Calculated properties

[r²SCAN+rVV10] polar o-Hf0.5Zr0.5O2 with 6.25% of the cations replaced by Er and 1.56% of the O sites left vacant as compensation, (111) layer, +2% biaxial strain, one quasi-random Hf15Zr15Er2O63 structure, lowest polarization-inversion path found with no constraint on the path, 32 formula units (remark: not checked against measurements): barrier height for polarization switching = 21.0 meV per formula unit
[r²SCAN] Cu2O (Pn-3m), Zn-for-Cu substitution, μ_tot(q = +1) = 0 μB, μ_tot(q = 0) = 1 μB (remark: such energies were too low in their lab check): vertical transition energy for radiative electron capture, initial charge state +1 = 0.20 eV, vertical photoionization energy for electron emission from charge state 0 = 0.48 eV, vertical emission energy for radiative hole capture at charge state 0 = 0.31 eV, E_abs for hole photoemission to the valence band from q = +1 (vertical) = 0.59 eV
[PBE0-D3(BJ)/SMD//B3LYP-D4] HF together with H3O⁺ cleaving the Si–H bond of Si(SiH3)2(OH)–H in water, a silicon cluster model, reactants plus 3 explicit H2O, preformed etchant complex conc. 1 M, associative mechanism, alt. to lowest path found (remark: this method missed its lab check): ΔG‡ at 25 °C (maximum rise in G from the reactants or any prior minimum) = 77.0 kJ/mol
[HSE06 on r²SCAN geometries] In2O3 (amorphous), In atom (bonded to 6 O; 3.30 Å from the defect) at an O vacancy holding one H (charge +1; as H on metal; the missing O was bonded to 4 In; nearest metals In at 2.3 Å, In at 2.4 Å, In at 2.5 Å, In at 2.5 Å and In at 3.0 Å) (remark: such values missed their lab check, which had only other elements; a learned potential made the glass): C_Q(¹¹⁵In) = -331 MHz
[HSE] polar orthorhombic (Pca21) ZrO2 with Sc on 6.25% of the cation sites and W on 3.12% of the cation sites, stress-free, one quasi-random Zr29Sc2WO64 cell, single domain, axis 1 the long one and 3 along the polarization as counted from fluorite (remark: not checked against measurements): d33 = -2.1 pm/V, d31 = -7.2 pm/V, d32 = -2.5 pm/V, d15 = -5.5 pm/V, d24 = 6.7 pm/V, effective piezoelectric coefficient d33,f of a clamped film along c = -4.37 pm/V
[ωB97M-V//ωB97X-D3(BJ) (ωB97X-V for some structures)] gas-phase SiH4 addition to MoO2(acac)2 forming Mo(SiH3O)(acac)2(OH), acac: acetylacetonate: Eckart tunnelling factor κ for the highest singlet-path TS at 100 °C = 4.4, Eckart tunnelling factor κ for the highest singlet-path TS at 200 °C = 2.3, Eckart tunnelling factor κ for the highest singlet-path TS at 300 °C = 1.7, Eckart tunnelling factor κ for the highest singlet-path TS at 400 °C = 1.5
[r²SCAN+rVV10] amorphous phase of Na2Si2O5, reaction Si-O + HF → Si-F + H-O of one molecule with one Si-O bond, one bond chosen as representative, 1.67 Å long, coordination 4 O at the attacked Si and 2 Si at the leaving O, angle at that O 128° (remark: barely checked against measurements; a learned potential made the glass; other bonds change too; probably about 0.2 eV too low, to judge by coupled cluster on molecules; the search is unsure in glasses with a metal; the highest of 2 saddles; includes the molecule's move from another atom, where it may react more easily): activation energy Ea from the lowest-energy pre-reaction state at the bond = 1.63 eV
[r²SCAN+rVV10] hydrogen-terminated germanium (110) with one Ge-H bond per top-layer atom, etch step (*Ge)(*GeH)2GeH → the surface without it + GeH2(g) (GeH2 leaving, with its neighbour's H), computational cell spanning 1.36 nm² in the surface plane (remark: for the first to leave a perfect terrace): zero-point energy correction to ΔE_rxn, products separated = -0.19 eV